First-principles data

r²SCAN+rVV10 run on initially clean Al(111) after adsorption of 10.9 I atoms per nm², 0.83 nm² cell (remark: a rebuilt layer, which a real surface needn't reach) finished: number of cleaved back bonds in the supercell = 38
r2SCAN run on TiSi2 (Strukturbericht C54), (101) twin boundary, S on Si site, one solute atom per 0.80 nm², with a the shortest axis and c the longest (remark: not checked against measurements) finished: solute segregation energy to the energetically preferred site from a substitutional site in bulk TiSi2 (negative if bound) = 0.17 eV
r²SCAN on rescaled PBEsol geometries run on Co (#194), substrate-free layer, 0.49 nm thick, parallel to the (11-20) plane, 4 atomic layers, 300 K, current along [1-100] (remark: not checked against measurements) finished: width-normalized ballistic conductance = 6.84 G₀/nm, Sharvin conductance per unit cross section GSh/A = 1.07 ×10¹⁵ S/m², ballistic conductance per unit area normalised by its bulk value = 1.04, CRTA conductivity divided by the bulk value at identical τ = 1.09, percentage of ballistic conductance carried by majority-spin electrons = 58 %
r²SCAN+rVV10//rev-vdW-DF2 run on reaction NbF* + H* → Nb* + HF* on Si-terminated NbSi2(10-12) (remark: the same calculation in rev-vdW-DF2 missed its lab check; only an estimate, as no saddle converged) finished: activation barrier with respect to the separately adsorbed reactants = 2.45 eV
r2SCAN run on S-doped GaAs (F-43m, 3.4×10²⁰ cm⁻³, 1.56% of As sites substituted), periodic array of neutral dopants, at the undoped r2SCAN lattice, no spin-orbit coupling (remark: not checked against measurements) finished: doping-induced energy shift of the bottom level of the split CB edge manifold = -0.100 eV, spectral weight of the lowest CBM-derived level = 89 %, conduction band edge shift ΔEc on doping (second-lowest split level) = 0.275 eV, spectral weight carried by the second-lowest level arising from the conduction-band-edge splitting = 9 %
r²SCAN+rVV10 run on amorphous SiO2 with 4.1 OH per nm², reaction [C2H3O2]* + Ru(tmm)(CO)3 → [C2H3O2]Ru(tmm)(CO)2* + CO (Ru(tmm)(CO)3 = tricarbonyl(trimethylenemethane)ruthenium) at a full inhibitor layer of acetic acid (bound by AcOH + OH* → C2H3O2* + H2O; 3.4 per nm²), 1.45 nm² cell (remark: not checked against measurements; an unconfirmed saddle; one patch of a glass that a learned potential made; the slab has a lower form) finished: transition-state energy referenced to the reactants at infinite separation = 1.25 eV, activation barrier relative to the adsorbed state = 1.86 eV
PBE0-D3(BJ)//ωB97X-D3(BJ) run on gas-phase ion-pair formation e⁻ + Si(OMe)(OEt) → Si(OMe)⁺ + OEt⁻ + e⁻ (remark: not checked against measurements) finished: thermodynamic energy threshold E_thr at 0 K = 9.39 eV
rev-vdW-DF2 run on surface step NH3* + I* → NH2* + HI* on the (111) face of rhodium (remark: not checked against measurements) finished: energy of reaction with all species adsorbed separately = 2.16 eV
r²SCAN with semicore states run on amorphous InGaZnO_x (In/Ga/Zn molar ratio 2/1/1), O atom (bonded to 1 In, 1 Ga and 1 Zn at 1.80 to 2.12 Å), defect-free, quenched sample 6 (remark: such values missed their lab check; a learned potential made the glass) finished: ¹⁷O quadrupole coupling constant (C_Q) = 5.21 MHz
ωB97X-D3(BJ) run on the transition state of the gas-phase reaction Mo(CO)5 + Si(OH)(CH3)(OSiH3)2 → MoH(OSi(CH3)(OSiH3)2)(CO)5, singlet path; second reactant: a molecular model of a silanol beside a methyl; surface modeled: a low-k organosilicate finished: bond-breaking H···O distance = 1.53 Å, Mayer bond order for the H-O bond being cleaved = 0.19, Mo-H distance (forming bond) = 1.71 Å, Mayer bond order of the incipient Mo···H bond = 0.50, Mo-O distance (forming bond) = 2.20 Å, Mayer bond order of the incipient Mo···O bond = 0.44
r²SCAN+rVV10 run on Pca2_1 ZrO2:Mo with 6.25% Mo and 3.12% charge-compensating vacancies, both on the cation sublattice, stress-free, one quasi-random Zr29Mo2O64 cell (remark: not checked against measurements) finished: unit-cell dimension a = 5.281 Å, b-axis lattice constant = 5.038 Å, unit-cell edge c = 5.069 Å
PBEsol (partly with r²SCAN force constants) + T-matrix and Boltzmann transport run on 4H-SiC, titanium-for-silicon substitution (TiSi), 4H polytype, quasi-cubic (k) Si site, neutral, 1e20 defects/cm³, averaged over directions (remark: the same calculation in r2SCAN missed its lab check; from a small supercell, whose images affect the defect strongly) finished: kL (T = 300 K, boundary scattering length 20 nm) = 25.7 W/(m·K), kL (T = 300 K, boundary scattering length 100 nm) = 57.0 W/(m·K), kL (T = 300 K, boundary scattering length 1000 nm) = 111 W/(m·K)